First-principles data

With RPBE//rev-vdW-DF2, we obtain for Pd5Al (Pnma) (remark: counts from a falsely ferromagnetic state of an element) a ΔHf of -0.45 eV per atom.
With PBE0-D3(BJ)/SMD//B3LYP-D4 with no outer waters, we obtain for the aqueous equilibrium [Cd(H2O)7]²⁺ + C2H8N2 ⇌ [Cd(C2H8N2)(H2O)4]²⁺ + 3 H2O (ligand, in any protonation state: ethylenediamine) (remark: the same calculation in ωB97M-V/SMD missed its lab check; the method's mean absolute error on like measurements is 8.8 log units) a log10 of the complex formation constant at 25 °C of 14.0.
With DFT (r2SCAN), we obtain for the 12 Ga atoms in amorphous indium gallium zinc oxide with an atomic ratio of In:Ga:Zn = 2:1:3 (defect-free quenched configuration #2) (remark: not checked against measurements; a learned potential made the glass) a one-sigma scatter of initial-state 1s BE shifts among Ga atoms of 0.18 eV, a most negative deviation of the initial-state gallium 1s binding energy from its mean of -0.29 eV and a maximum ΔEB(Ga 1s) (initial-state, relative to the atoms' mean) of 0.34 eV.
Calculations on an isolated pair of neutral Al and Ag atoms (lowest electronic state found, head-on collision, by centre-of-mass energy) with scalar-relativistic r²SCAN (remark: not checked against measurements) yield a closest-approach distance at 1000 eV of 0.525 Å and a closest-approach distance at 3000 eV of 0.3544 Å.
With hybrid DFT (HSE06), we obtain for an O atom occupying a N lattice site in beta-Si3N4 (charge -2, spin 1/2, on the N site with 3 Si at a mean 1.74 Å, about C1 symmetry, nucleus: Si with 3 N at 1.80 to 1.84 Å, 2.72 Å from the atom with the most spin) (remark: this charge is never the stable one; the isotropic part lacks core polarization) a ²⁹Si A-tensor principal component of least magnitude of 102 MHz, an intermediate-magnitude principal value of the ²⁹Si hyperfine tensor of 147 MHz and a ²⁹Si principal hyperfine coupling constant of largest magnitude of 157 MHz.
Calculations on an ordered monolayer of the alkyne C20H38 (R-C≡CH → RCC* + ½ H2, R = octadecyl) on clean Au(111) (1-molecule cell, 4.58 molecules/nm²) with r²SCAN+rVV10 on rev-vdW-DF2 geometries (remark: this kind of calculation missed its lab check; such changes were mostly too negative; without the herringbone reconstruction) yield a work function change upon coating of -2.16 eV.
With ωB97M-V//ωB97X-D3(BJ), we obtain for gaseous MoH3⁺ (rearranged, cation of: molybdenum trihydride) a spin multiplicity of the ground state of 5.
With DFT (r2SCAN), we obtain for a Ta atom (bonded to 1 O at 1.97 Å and 5 N at 2.17 to 2.25 Å; in the electrode's outer plane) in a stack of TaN(001)–amorphous HfO2–TaN(001) junction with O added at an areal density of 4.8 nm⁻² (remark: one small model of the interface; the stack has a lower, rebuilt form) a Ta Bader charge (ground state) of 2.29 e.
Calculations on V_O near the a-HfO2/a-InGa3Zn2O8 interface (z = 2.6 Å into a-InGa3Zn2O8 (z = 0 at interface 2), bonding neighbors: 1 Ga, 1 In, 1 Zn) with DFT (r2SCAN) (remark: one site in one model; one charge is only metastable; the glass itself may hold the carrier; not converged with the cell's size; a lower structure may be missing; the same calculation in HSE06 missed its lab check) yield a +2/+1 trap level above the valence band edge of amorphous InGa3Zn2O8 of 2.52 eV and a +2/0 trap level above the valence band edge of amorphous InGa3Zn2O8 of 2.01 eV.
With optB88-vdW//rev-vdW-DF2, we obtain for SiH3Cl on the mixed cobalt/silicon-terminated CoSi (100) surface (remark: the same calculation in rev-vdW-DF2 missed its lab check) a surface binding energy of the adsorbate, Eb (negative if bound) of -1.49 eV and an E_form (ref. SiH4(g), HCl(g), H2(g)) of -2.28 eV.
With r²SCAN+rVV10, we obtain for the W(110)/wz-AlN(0001)/W(110) heterostructure under short-circuit conditions (12 cation planes thick, bcc W strained to fit the film, abrupt single-domain model, planes counted from the interface that the polarization points away from) (remark: not checked against measurements) a local density of states at the Fermi energy in cation plane 1 of 0.011 per eV per cation, a local density of states at the Fermi energy in cation plane 2 of 0.00092 per eV per cation, a local density of states at the Fermi energy in cation plane 3 of 9.8e-05 per eV per cation, a local density of states at the Fermi energy in cation plane 4 of 9.8e-06 per eV per cation, a local density of states at the Fermi energy in cation plane 5 of 9.5e-07 per eV per cation and a local density of states at the Fermi energy in cation plane 6 of 1.7e-07 per eV per cation.
Calculations on the electron-attachment-induced fragmentation of vapor-phase InO2 into InO⁻ and neutral O with CCSD(T)//ωB97X-D3(BJ) (remark: not checked against measurements) yield a thermodynamic threshold energy at 0 K of 0.03 eV.
Calculations on the gas-phase dissociation FeCpEt(CO) → FeCpEt + CO with r²SCAN-D4//ωB97X-D3(BJ) (remark: not checked against measurements; a ground state's spin is unsure) yield a BDE at 0 K of 1.76 eV.
With ωB97M-V/SMD//B3LYP-D4, we obtain for H3PO4-mediated Ge–O bond scission in the GeO2 model cluster Ge(OH)3-OGeH3 in water (with 3 extra explicit water molecules and 1 M etchant, via an associative route) (remark: this method missed its lab check) a Gibbs free energy of the product complex relative to the separated reactants at 25 °C of 18.6 kJ mol⁻¹.
Calculations on gaseous CrBr4 (name: chromium tetrabromide) with ωB97M-V//ωB97X-D3(BJ) (remark: not checked against measurements; unsure, as CCSD(T) disagrees; the double hybrid and the other functionals disagree; spin-contaminated) yield a VIE of 10.19 eV.
Calculations on a Si atom occupying an O lattice site in macedonite (TiPbO3) (Wyckoff 1b site, 1-fold coordinated by Ti, mean neighbour distance 1.76 Å) with r²SCAN with HSE06 band edges (remark: a charge may not be stable; an unsure finite-size correction; a lower state may be missing; the host's gap is unsure) yield an ε(2+/6+) − Ev of 2.34 eV and an Ec − ε(2+/6+) of 0.71 eV.
With r²SCAN+rVV10, we obtain for one Ne atom in carbon-doped oxide (SiCOH) with one CH3 for every three Si (amorphous Si30C10O55H30 model) (remark: not checked against measurements; the glass is a bond-switching model) a median over 5 cells of the minimum solution energy (relative to the free gas, negative if bound) of -0.14 eV and a solution energy E_sol including ZPE at the lowest-energy site (vs. the free gas, negative = bound, median of 5 cells) of -0.13 eV.
With r²SCAN+rVV10, we obtain for GaN, layered hexagonal, buckling suppressed by constraint, Sc dopant on 29.2% of cation sites (σ = 0, single SQS configuration, Ga34Sc14N48) (remark: not checked against measurements) an energy relative to the wurtzite phase of 234.9 meV per formula unit.
Calculations on an In atom (bonded to 6 O at 2.10 to 2.29 Å) in amorphous indium gallium zinc oxide with an atomic ratio of In:Ga:Zn = 2:2:1 (defect-free quenched configuration #1) with DFT (r2SCAN) (remark: such values missed their lab check, which had only other elements; a learned potential made the glass) yield a QCC C_Q for In-115 of -222 MHz and an electric-field-gradient (EFG) asymmetry η of 0.23.
Calculations on wurtzite GaN with Sr on 8.33% of the cation sites and Ti on 8.33% of the cation sites (stress-free, one quasi-random Ga40Sr4Ti4N48 cell, single domain) with DFT (r2SCAN) (remark: not checked against measurements) yield an elastic stiffness C11 of 289 GPa, an elastic stiffness C12 of 127 GPa, an elastic stiffness C13 of 102 GPa, an elastic stiffness C33 of 305 GPa and an elastic stiffness C44 of 78 GPa.
Calculations on an O atom (bonded to 2 In and 1 Zn; 3.72 Å from the defect) at an O vacancy holding two H (charge +2; as one H on metal and a hydroxyl; the missing O was bonded to 3 In; nearest metals In at 2.0 Å, In at 2.1 Å, In at 2.3 Å, Zn at 3.1 Å and In at 3.2 Å) in amorphous InGaZnO4 with LAK on r²SCAN geometries (remark: such values missed their lab check; a learned potential made the glass) yield a ¹⁷O quadrupole coupling constant (C_Q) of 2.94 MHz.
With ωB97M-V//ωB97X-D3(BJ), we obtain for the gas-phase dissociative electron attachment e⁻ + BMe2(CH2tBu) → BMe2 + CH2tBu⁻ (remark: not checked against measurements) a thermodynamic threshold energy at 0 K of 4.20 eV.
With DFT (r2SCAN), we obtain for H_i in a-In-Zn-O (In:Zn = 5:1) (defect charge -1, H bridging two In at 1.89 and 2.01 Å, H to nearest O 2.62 Å) (remark: a learned potential made the glass; this method's wavenumbers just missed their lab check) an ω_max of H (harmonic) of 1479 cm-1 and a QB(H) of -0.49 e.
With DFT (LDA), we obtain for perovskite-type BaTiO3 (biaxially strained (001) film, ε = 0%, space group R3m, pseudo-cubic frame with a ≤ b) (remark: the same calculation in r2SCAN+rVV10 missed its lab check; the cell is polar, so this may be a frozen ferroelectric's response; r2SCAN+rVV10 missed a lab check of how strain shifts anatase's soft mode) an a-axis soft-mode frequency of 157 cm-1, a soft phonon frequency for polarization along b of 157 cm-1, a frequency of the soft mode polarized along c of 157 cm-1, a proportion of the ionic dielectric response along a arising from the soft phonon of 0.57, a relative contribution of the soft mode to the lattice dielectric constant along b of 0.57 and a soft-mode fraction of the ionic dielectric tensor component ε_ion,cc of 0.77.
Calculations on the gas-phase reaction WO2F2 → WOF2 + O with CCSD(T)//PBE0-D3(BJ) (remark: not checked against measurements) yield an enthalpy of bond dissociation at 298 K of 678.9 kJ mol⁻¹.
Calculations on the surface formed by adsorbing 3.1 HF per nm² on fluorinated rutile SnO2(110) with terminal and bridging F coverages of 4.7 and 4.7 nm⁻², respectively (A = 1.29 nm² per surface cell) with r²SCAN+rVV10 (remark: a rebuilt layer, which a real surface needn't reach; from a provisional projection; sensitive to the slab's thickness) yield an initial-state average ICOHP of the back bonds to Sn left unbroken, for surface O that gains 1 added H neighbours of -4.51 eV and an avg. ICOHP (O–Sn back bonds, intact), after modification, surface O bound to 1 added H of -4.32 eV.
With a collision-limit estimate on r²SCAN-D4//PBE0-D3(BJ) with Lindemann falloff, we obtain for the gas-phase reaction CH3CH(CH3)NCHCHO → CH3C(CH3)NCHCHO + H (remark: not checked against measurements) a log10 of the upper limit to the rate constant in s⁻¹ at 300 °C in 100 Pa of N2 of -9.2.
Calculations on an O atom (bonded to 3 In and 1 Ga; 3.39 Å from the defect) at an O vacancy holding two H (charge +2; as one H on metal and a hydroxyl; the missing O was bonded to 3 In and 1 Zn; nearest metals In at 2.1 Å, In at 2.1 Å, In at 2.6 Å, Zn at 2.7 Å and In at 3.6 Å) in amorphous indium gallium zinc oxide with an atomic ratio of In:Ga:Zn = 5:1:3 with HSE06 on r²SCAN geometries (remark: such values missed their lab check; a learned potential made the glass; includes a lasting rearrangement of the glass) yield a ¹⁷O quadrupole coupling constant (C_Q) of 3.09 MHz.
With transition-state theory on r²SCAN+rVV10, we obtain for the reaction Ru(EtCp)2 → C14H17Ru* + H* (by C-H scission, and then H2O leaves to the gas; Ru(EtCp)2 = bis(ethylcyclopentadienyl)ruthenium) at a full inhibitor layer of aniline (bound by aniline + OH* → C6H6N* + H2O; 3.6 per nm²), less one molecule per cell, on native cobalt oxide, modelled as wurtzite CoO(0001) with 5.7 bridging OH/nm² (1.40 nm² supercell, gas pressure 10 Pa) (remark: not checked against measurements; an unconfirmed saddle; other bonds change too; the reference layer relaxed to a lower form; with estimated vibrations) a log10 of the backward rate constant (s⁻¹) at 250 °C of 10.5.
With rev-vdW-DF2, we obtain for CH2CHCHCH2* + O* -> CH2CHCCH2* + OH* on Ru (10-15) (remark: this method missed its lab check) an activation energy Ea (reference: reactants adsorbed separately) of 2.04 eV.
Calculations on a freestanding 0.59-nm-thick (101)-oriented thin film of MoSi2 (I4/mmm, #139) (slab of 6 atomic layers cleaved to leave Si 0.99 Å above the underlying Mo plane on each face, upper face carrying an ordered array of 7.4 H adatoms per nm²) with DFT (r2SCAN) yield an electronic density of states D(EF) per atom of the conducting material of 0.361 states/(eV atom).
Calculations on gaseous Te(OMe) (name: methoxotellurium) with binary-encounter-Bethe (BEB) theory on Hartree-Fock orbitals with an ωB97M-V threshold (remark: not checked against measurements) yield a Maxwellian-averaged ionization rate coefficient at an electron temperature of 2 eV of 5.7e-16 m³/s, a Maxwellian-averaged ionization rate coefficient at an electron temperature of 3 eV of 3.4e-15 m³/s, a Maxwellian-averaged ionization rate coefficient at an electron temperature of 5 eV of 1.7e-14 m³/s and a Maxwellian-averaged ionization rate coefficient at an electron temperature of 10 eV of 7.5e-14 m³/s.